r²SCAN+rVV10 gives Rb2Au2SeS3 in Amm2, orthorhombic (remark: doubtful: it includes the strain energy of another functional's geometry) an energy of mixing from RbAuS2 and RbAuSe2 in the P4/mbm structure of 4.075 meV/atom.